With r2SCAN+U+rVV10, we obtain for KTl3Mn2Cl9 (P-3m1) a Mn 3d-band center vs. E_F (occupied states) of -3.69 eV, a Cl 3p orbital occupancy per atom of 5.5 and a Cl 3p-band center vs. E_F (occupied states) of -2.45 eV.

With r2SCAN+rVV10, we obtain for La3MnBi5 (P6_3/mcm, #193) a Bi 6s-band center vs. E_F (occupied states) of -10.70 eV, a Bi 6p orbital occupancy per atom of 3.5 and a Bi 6p-band center vs. E_F (occupied states) of -2.25 eV.

With r2SCAN+rVV10, we obtain for KGdAuSe3 (Cmcm) an Au 5d-band center vs. E_F (occupied states) of -3.95 eV, a Se 4p orbital occupancy per atom of 4.7 and a Se 4p-band center vs. E_F (occupied states) of -2.05 eV.

Calculations on Co4GaS8 (F-43m, #216) with r2SCAN meta-GGA yield a S 3p-band center vs. E_F (occupied states) of -3.52 eV.

With r2SCAN+rVV10, we obtain for Ca2In5Bi5 (C2/m, #12) a Bi 6p-band center vs. E_F (occupied states) of -2.54 eV.

With r2SCAN meta-GGA, we obtain for KNiUS4 (P2_1/m, #11) a U 5f-band center vs. E_F (occupied states) of -0.93 eV, a S 3p orbital occupancy per atom of 4.5 and a S 3p-band center vs. E_F (occupied states) of -3.04 eV.

Calculations on U2Ni12P7 (P-6, #174) with r2SCAN meta-GGA yield a P 3p-band center vs. E_F (occupied states) of -5.33 eV.

With r2SCAN+rVV10, we obtain for Fr2AgAmI6 (Fm-3m, #225) an I 5p-band center vs. E_F (occupied states) of -2.02 eV.

With r2SCAN+rVV10, we obtain for Ba4In5Bi6 (Cmc2_1, #36) a Bi 6s-band center vs. E_F (occupied states) of -10.98 eV, a Bi 6p orbital occupancy per atom of 3.8 and a Bi 6p-band center vs. E_F (occupied states) of -2.51 eV.

With r2SCAN meta-GGA, we obtain for CoMn2Ti2S8 (C2/m, #12) a S 3p-band center vs. E_F (occupied states) of -3.57 eV.

With r2SCAN+rVV10, we obtain for CaYbPBr (R3m) a Br 4p-band center vs. E_F (occupied states) of -6.34 eV.

With r2SCAN+U+rVV10, we obtain for K3TlMn2Br9 (P-3m1, #164) a Mn 3d-band center vs. E_F (occupied states) of -3.62 eV, a Br 4p orbital occupancy per atom of 5.6 and a Br 4p-band center vs. E_F (occupied states) of -2.13 eV.

Calculations on Ir4InSb12 (Im-3) with r2SCAN meta-GGA yield a Sb 5s-band center vs. E_F (occupied states) of -10.12 eV, a Sb 5p orbital occupancy per atom of 3.2 and a Sb 5p-band center vs. E_F (occupied states) of -3.98 eV.

With r2SCAN+rVV10, we obtain for CdSnSbAs (I2_12_12_1, #24) a Sb 5s-band center vs. E_F (occupied states) of -9.32 eV, a Sb 5p orbital occupancy per atom of 3.8, a Sb 5p-band center vs. E_F (occupied states) of -2.44 eV, an As 4s orbital occupancy per atom of 1.7, an As 4s-band center vs. E_F (occupied states) of -11.03 eV and an As 4p orbital occupancy per atom of 4.0.

Calculations on Y3Te2S (I4/mmm, #139) with r2SCAN+rVV10 yield a S 3p-band center vs. E_F (occupied states) of -5.53 eV.

Calculations on KNiUTe3 (Cmcm, #63) with r2SCAN+rVV10 yield a U 5f-band center vs. E_F (occupied states) of -0.59 eV, a Te 5s orbital occupancy per atom of 1.7, a Te 5s-band center vs. E_F (occupied states) of -10.94 eV, a Te 5p orbital occupancy per atom of 4.5 and a Te 5p-band center vs. E_F (occupied states) of -2.61 eV.